## tantalum heminitride [P-31m], S interstitial defect, S takes a site of N and pushes that atom out, under 1 bar each of H2S and H2, if no compound forms
RPBE on rescaled r2SCAN geometries results
remark: not checked against measurements; the lowest interstitial has a host atom off its site, which may take a high barrier to reach; in the undisturbed crystal it would dissolve less, bind to vacancies more strongly and perhaps move faster
log10 of the solubility in S atoms per host atom (100 °C): -46.6
log10 of the solubility in S atoms per host atom (400 °C): -27.3
log10 of the solubility in S atoms per host atom (800 °C): -18.2

## titanium [P6_3/mmc], vacancy-trapped sulfur, vacancies in equilibrium, under 1 bar of S2, if no compound forms
r2SCAN+rVV10 on rescaled r2SCAN geometries results
remark: not checked against measurements; beyond the dilute limit, so only a formal value
log10 of the solubility in S atoms per host atom (100 °C): 22.7
log10 of the solubility in S atoms per host atom (400 °C): 10.8
log10 of the solubility in S atoms per host atom (800 °C): 5.3